Simulation summary

Calculations on CHCCHCCH adsorbed on the Mo(110) surface with r2SCAN+rVV10//rev-vdW-DF2 (remark: the same calculation in rev-vdW-DF2 missed its lab check) yield a ΔE_form (ref. CH4(g) and H2(g)) of 3.89 eV.

With PBEsol, we obtain for Cu_4 on Ru(0001)-(2×2)-O (0.25 ML, hcp sites) (no reaction with the surface) (remark: the same calculation in r2SCAN+rVV10 missed its lab check; rests on an intact structure that is metastable against reacting with the surface) an energy of the heaped or upright form less the flat-lying form of 0.55 eV.

Calculations on a Zn atom (neighbours O at 1.91, 2.00 and 2.14 Å; H at 1.81 Å; nearest metal Ga at 2.83 Å; 1.81 Å from the defect) at an O vacancy holding one H (charge +1; as H on metal; the missing O was bonded to 1 In, 1 Ga and 1 Zn; nearest metals Zn at 1.9 Å, In at 2.2 Å, Zn at 2.7 Å, Ga at 2.9 Å and In at 3.2 Å) in low-density amorphous structure of InGaZnO4 at 5.24 grams per cubic centimetre with r2SCAN ΔSCF (remark: not checked against measurements; a learned potential made the glass; without the cell's charged background, about 0.2 eV higher per unit of positive charge) yield a Zn 2p BE shift vs. mean Zn BE of the defect-free film of 0.87 eV.

With r2SCAN+rVV10//rev-vdW-DF2, we obtain for the reaction Rh(EtCp)(cod)* + O* → Rh(cyclo[CH2CH2CHCHCH2CHCHCH])(EtCp)* + OH* on Rh(111) (cod: 1,5-cyclooctadiene) (remark: the same calculation in rev-vdW-DF2 missed its lab check; the slab's lower magnetic state isn't used) an activation energy relative to the separately adsorbed reactants of 1.32 eV.

With HSE06, we obtain for H interstitial near the SiO2–Si(110) interface (depth of 5.2 Å in amorphous SiO2 from interface 2, 1 O neighbor(s) in charge state +1, 1 Si neighbor(s) in charge state -1) (remark: one site in one model) a total spin magnetisation in charge state -1 of 0.00 Bohr magnetons, a length of the shortest bond formed by the H atom, with Si, charge state -1 of 1.483 Å and a partial charge of the hydrogen atom from intrinsic atomic orbitals, charge state -1 of -0.21 e.

Calculations on IrOI2⁻(g) → IrI2⁻(g) + O(g) with ωB97M-V//ωB97X-D3(BJ) (remark: not checked against measurements; unsure, as CCSD(T) disagrees; includes a large, rough spin-orbit shift) yield an E_diss at 0 K of 3.78 eV.

With PBEsol on HSE06 geometries, we obtain for a B–As defect pair (B_Si–As_Si) in α-quartz silica (charge -1, spin 1/2, about C1 symmetry, nucleus: As with 4 O at 1.75 to 1.89 Å, part of the defect and with the most spin) (remark: this charge is never the stable one) a CQ(⁷⁵As) of 71.1 MHz and a spin-up minus spin-down electron count in the atom's Voronoi cell of 0.343 electrons.

With a collision-limit estimate on ωB97M(2)//PBE0-D3(BJ), we obtain for the gas-phase reaction AlF3(PMe3) → AlF3 + PMe3 (remark: not checked against measurements) an upper-bound log10 k(p→∞) at 200 °C, with k in s⁻¹ of 2.0, an upper-bound log10 k(p→∞) at 300 °C, with k in s⁻¹ of 4.7 and an upper-bound log10 k(p→∞) at 400 °C, with k in s⁻¹ of 6.7.

With PBEsol (partly with r2SCAN force constants) + T-matrix and Boltzmann transport, we obtain for substitutional Pb on the Ge site (Pb_Ge) in zinc-blende Ge0.5Si0.5 (ordered host, 1×10²⁰ defects per cm³ in charge state 0) (remark: the same calculation in r2SCAN missed its lab check; the real, disordered material conducts heat much less well) a relative reduction in κph (300 K) of 63 % and a defect contribution to the thermal resistivity at 300 K of 16 m K/kW.

With ωB97M-V//PBE0-D3(BJ), we obtain for the gas-phase reaction Ga(iBu)3 → GaH(iBu)2 + Me2C=CH2 (remark: this method missed its lab check) an enthalpy of activation, ΔH‡, at T = 298 K for one step of 128.1 kJ mol⁻¹, a Gibbs free energy of activation at 298 K and 1 bar (one step) of 131 kJ mol⁻¹, a Gibbs free energy of activation at 500 K and 1 bar (one step) of 131 kJ mol⁻¹ and a Gibbs free energy of activation at 700 K and 1 bar (one step) of 130 kJ mol⁻¹.

With rev-vdW-DF2, we obtain for Al(C2H5)3 adsorbed on Al/Ni-terminated NiAl(110) precovered with 3.0 (Cp) per nm² (1.64 nm² cell) an internal Al-C bond length of the adsorbate of 2.00 Å and a length of the C–C bond in the adsorbed state of 1.54 Å.

Calculations on a vacancy of O next to a vacancy of O in HfO2 (Pca21) (charge +1, spin 1/2, on the O site with 3 Hf at a mean 2.10 Å and the O site with 4 Hf at a mean 2.18 Å, about C1 symmetry, nucleus: O with 3 Hf at 2.05 to 2.16 Å, 2.11 Å from the atom with the most spin) with DD-PBE0 on HSE06 geometries (remark: the electron may be partly the host's own) yield a ¹⁷O isotropic hyperfine coupling constant of -10.7 MHz, an anisotropic ¹⁷O hyperfine coupling constant b (A∥ = a + 2b) of -3.03 MHz, a ¹⁷O quadrupolar coupling constant CQ of 0.93 MHz and a spin-up minus spin-down electron count in the atom's Voronoi cell of 0.042 electrons.

Calculations on an interstitial B atom (B_i) in cubic aluminum arsenide with HSE06 yield a shortest B–As bond length, q = +1 of 1.84 Å, a shortest B–Al bond length, q = 0 of 2.16 Å and a shortest B–Al bond length, q = -1 of 2.05 Å.

Calculations on the gas-phase dissociative ionization e⁻ + SiMe2(NEt2) → SiMe2⁺ + NEt2 + 2 e⁻ with PBE0-D3(BJ)//ωB97X-D3(BJ) (remark: not checked against measurements) yield a thermodynamic energy threshold E_thr at 0 K of 10.49 eV.

With DD-PBE0 on r2SCAN geometries, we obtain for interstitial Cu in amorphous MgAl2O4 (q = +1, mean over supercells) (remark: not checked against measurements; a learned potential made the glass) an Em for migration 10 Å away from the lowest-energy site of 1.52 eV.

Calculations on the dipolar dissociation (DD) channel e⁻ + RuH2F → H⁻ + [RuHF]⁺ + e⁻ (gas phase) with r2SCAN-D4//ωB97X-D3(BJ) (remark: not checked against measurements; a species has a lower, rearranged form) yield a thermodynamic energy threshold E_thr at 0 K of 10.61 eV.

Calculations on interstitial molecular N2 in amorphous In2O3 (charge state 0, molecular N2, neither N atom bonded to a metal) with r2SCAN (remark: a learned potential made the glass) yield a d(N–N) of 1.098 Å, a maximum harmonic wavenumber ν̃_max of the defect atoms, host held fixed of 2335 cm⁻¹ and an average Bader charge of those N atoms of -0.06 e.

Calculations on an N atom (bonded to 4 Si at 1.80 to 2.03 Å; 2.0 Å from the defect's centre; 5.5 Å into the amorphous Si3N4 from the interface) at a Si dangling bond (backed by three N) (charge +1; 6.4 Å into the amorphous Si3N4 from the interface) in a stack of SiO2/Si3N4 interface model 2 with HSE06 ΔSCF (remark: atoms' shifts narrowly missed their lab check; one small model of the interface) yield a ΔBE (N 1s, same atom, with defect minus without) of 1.69 eV.

Calculations on Ti–ligand bond breaking in Ti(CH3CH(CH3)O)(NH3)* to produce Ti(NH3)* + CH3CH(CH3)O* on the N/Ti-terminated TiN(100) slab with harmonic transition-state theory on rev-vdW-DF2 (remark: this method missed its lab check on barriers) yield a log10(kf/s⁻¹) at 200 °C of -0.7, a log10(kf/s⁻¹) at 300 °C of 1.9 and a log10(kf/s⁻¹) at 400 °C of 3.7.

With scalar-relativistic Hartree-Fock, we obtain for a single gas-phase pair of neutral P and Cd atoms (state: lowest found, energy reference: free atoms) (remark: not checked against measurements) an interaction potential at an internuclear distance of 2 Å of 2.500 eV, an interaction potential at an internuclear distance of 2.2 Å of 0.983 eV, an interaction potential at an internuclear distance of 2.4 Å of 0.358 eV and an interaction potential at an internuclear distance of 2.6 Å of 0.168 eV.

With r2SCAN + T-matrix and Boltzmann transport, we obtain for a H substitutional (H_C) in carbon (No. 227) (q = 0, 1 unpaired e⁻, off-site H, n_def = 1 × 10²⁰ cm⁻³) (remark: this method missed its lab check; leaves out scattering by the defect's spin or reorientation) an average inverse relaxation time for phonon-defect scattering at 4 THz of 0.56 ns⁻¹, an average inverse relaxation time for phonon-defect scattering at 6 THz of 3.0 ns⁻¹, an average inverse relaxation time for phonon-defect scattering at 8 THz of 11 ns⁻¹, an average inverse relaxation time for phonon-defect scattering at 12 THz of 75 ns⁻¹, an average inverse relaxation time for phonon-defect scattering at 16 THz of 170 ns⁻¹ and an average inverse relaxation time for phonon-defect scattering at 24 THz of 110 ns⁻¹.

With ωB97M-V//ωB97X-D3(BJ), we obtain for the gas-phase ion-pair formation e⁻ + CrOCl → CrCl⁺ + O⁻ + e⁻ (remark: not checked against measurements; unsure, as CCSD(T) disagrees) a thermodynamic energy threshold E_thr at 0 K of 11.37 eV.

With PBEsol, we obtain for vacancies created by randomly removing N atoms in ditungsten nitride (No. 141) (defect-to-lattice-site ratio 3.1:100, corresponding to 9% of the nitrogen positions) a typical N–N NN distance of 2.84 Å, a typical dNN(N→W) of 2.10 Å and a typical W–W NN distance of 2.72 Å.

With scalar-relativistic r2SCAN, we obtain for a single gas-phase pair of neutral Be and N atoms (lowest electronic state found, interaction energy divided by the bare nuclear Coulomb repulsion) (remark: not checked against measurements) a screening function χ at an internuclear separation of 0.25 Å of 0.291, a screening function χ at an internuclear separation of 0.3 Å of 0.232, a screening function χ at an internuclear separation of 0.35 Å of 0.186, a screening function χ at an internuclear separation of 0.4 Å of 0.152, a screening function χ at an internuclear separation of 0.45 Å of 0.127 and a screening function χ at an internuclear separation of 0.5 Å of 0.108.

With HSE06, we obtain for substitutional Mo on the Ga site (Mo_Ga) in hexagonal gallium nitride (overall spin moment 0 μB when the defect charge is +3, 1 μB when it is +2) (remark: such values missed their lab check) a lattice relaxation energy in charge state +3, starting from the relaxed structure of charge state +2 of 0.62 eV, a Huang–Rhys factor in charge state +3, starting from the geometry of charge state +2 of 11, an energy of the effective phonon mode at charge +3, 1D configuration coordinate for the +3/+2 transition of 52 meV, a lattice relaxation energy in charge state +2, starting from the relaxed structure of charge state +3 of 0.63 eV, a Huang–Rhys factor in charge state +2, starting from the geometry of charge state +3 of 11 and an energy of the effective phonon mode at charge +2, 1D configuration coordinate for the +3/+2 transition of 51 meV.

With r2SCAN, we obtain for substitutional F on the O site (F_O) in ordered Hf0.5Zr0.5O2 (No. 7) (alloy with ordered site occupancies, energetically preferred defect structure taken separately for each charge) (remark: one charge would lose its carrier to a band; not checked against measurements) an acceptor level (0/1−) above Ev of 4.52 eV, a pressure coefficient of ε(0/-1) − EV of 12 meV/GPa and a pressure coefficient of the energy separation from the (0/-1) level up to the CBM of 1 meV/GPa.

Calculations on the gas-phase reaction Ge(OiPr)4 + HF → GeF(OiPr)3 + iPrOH with PBE0-D3(BJ) yield an absolute value of the TS imaginary frequency of 361 cm⁻¹, a dTS(F-H), breaking bond of 1.265 Å, a dTS(Ge-O), breaking bond of 1.892 Å, a transition-state O-H bond length (bond being formed) of 1.095 Å and a transition-state Ge-F bond length (bond being formed) of 2.186 Å.

Calculations on an O vacancy near the interface of amorphous Al2O3 on amorphous InGa3Zn2O8 (2.6 Å into the amorphous InGa3Zn2O8 from interface 1, total charge 0, reaction: the O vacancy + H2 → 2 H on its cations) with r2SCAN (remark: one path at one site in one model; not checked against measurements) yield a forward energy barrier of 1.05 eV, a reverse reaction barrier of 1.16 eV and an energy of the final state relative to the initial state of -0.12 eV.

With rev-vdW-DF2, we obtain for Ni/Si-terminated NiSi(111) with one Si atom in the outermost plane replaced by Mg (unit cell with b < a < c) (remark: this method missed its lab check on pure metals) a substitution energy of Mg for Si relative to bulk Mg and bulk Si of -0.28 eV and a segregation energy ΔE_seg referenced to a like site 4.9 Å beneath the surface (negative values favour this site) of -0.91 eV.

Calculations on the etch step (*Si)(*SiF)2SiF + F(g) → (*SiF)2SiF2 + *Si• (F• breaking the Si-Si back bond) on (110) surface of silicon with one F atop every top-layer Si atom (surface unit cell of 1.25 nm²) with r2SCAN+rVV10 (remark: this method missed its lab check on barriers; no saddle was found; semilocal DFT tends to lower or remove radicals' barriers) yield an activation barrier relative to the initial state of 0.00 eV.

With r2SCAN+rVV10, we obtain for ZrO2 (Pca2₁) doped with Ce at 3.12% of the cation sublattice (σ = 0, single SQS configuration, Zr31CeO64) (remark: not checked against measurements) an average ion-clamped dielectric constant ε∞ of 5.13.

Calculations on a vacancy of Se in free-standing monolayer 1T-ZrSe2 with r2SCAN+rVV10 + SOC (remark: a shallow level, mostly set by the cell's size; depends on the cell's size; such values missed their lab check) yield a double donor level (2+/1+) above Ev of 0.29 eV, a double donor level (2+/1+) below Ec of 0.40 eV, a (+2/+1) charge transition level relative to the vacuum level of -5.55 eV, a donor level (1+/0) above Ev of 0.54 eV, a donor level (1+/0) below Ec of 0.15 eV and a (+1/0) charge transition level relative to the vacuum level of -5.29 eV.